DFT results

GGA-PBEsol run on rhombohedral SnSb₂S₂Te₂ (R3̄m, No. 166), neutral Te vacancy defect, 28-atom supercell finished: density of states within about 0.4 eV of the Fermi energy = 0.413 states/eV per atom